Formula & Symmetry & System & Functional & Remark & Surface energy σ [J m⁻²] \\
\hline
Hf2ZrCN & R3m & (11-20) surface, 8.1 Å film & DFT-r2SCAN & - & 2.71 \\
LiBiSeTe & Pmn21 & (100) surface, 4.5 Å film & optB88-vdW & doubtful: it includes the strain energy of another functional's geometry & 0.26 \\
rock-salt indium nitride(110) slab & Fm$\bar{3}$m & 11.5 Å thick & DFT (LDA) & doubtful: it includes the strain energy of another functional's geometry & 1.84 \\
pyrite-type nickel disulfide(001) slab & - & 5.5 Å thick & DFT-PBEsol & - & 0.36 \\